r2SCAN gives tetragonal RuMo4Nb5 in P4/mmm, No. 123 a bulk modulus of 230 GPa.
r²SCAN+rVV10 predicts that monoclinic In5CuTe8 in C2, No. 5 has a Cu 3d PDOS per atom integrated over occupied states of 9.8, an occupied Cu 3d band center relative to the valence band maximum of -1.89 eV, an In 5s PDOS per atom integrated over occupied states of 1.1, an occupied In 5s band center relative to the valence band maximum of -6.30 eV, an In 5p PDOS per atom integrated over occupied states of 1.7 and a Te 5s PDOS per atom integrated over occupied states of 1.7.
r²SCAN+rVV10 gives Y6AlTe3Se2 in C2/m an unscreened free-electron (Drude) plasma energy of 3.24 eV, a minimum principal-axis bare plasma energy ħω_p,min of 2.29 eV, a lowest plasmon energy of 15.64 eV, a solar absorptance of an opaque sample of 55 %, a luminous transmittance of a 10 nm thick film of 52 % and a bandwidth of hyperbolic dispersion of 0.00 eV.
r2SCAN gives orthorhombic Mg6YLa5 in Cmmm, No. 65 an average volume per atom of 30.9 Å3/atom.
r²SCAN shifted to the HSE06 gap predicts that cubic gadolinium ruthenate (Gd2Ru2O7) in Fd-3m, No. 227 has a coefficient of direct absorption for 589 nm light of 11 per μm and an ideal solar cell efficiency for a 0.5 μm thick absorber with direct absorption only of 21.4 %.
r2SCAN predicts that monoclinic AuV in C2/m, No. 12 has a bulk resistivity times mean free path along the axis where the product is largest of 18.4 ×10⁻¹⁶ Ω m².
r2SCAN predicts that tetragonal Ga3Pd4MgBa2 in P-4m2, No. 115 has a calculated energy gap of 0.00 eV.
r2SCAN gives orthorhombic Au2La5Si2 in Cmce, No. 64 a principal EFG component V_zz at the Si site of 2.98 ×10²¹ V/m² and an EFG asymmetry parameter η at the Si site of 0.25.